Simulation summary

Task: estimate the r2SCAN result for an extra He atom in amorphous TaN (mean over cells, at the highest saddle of the easiest endless path) (remark: a learned potential made the glass).
Answer: distance from He to the nearest host atom 1.88 Å and coordination number of He 3.7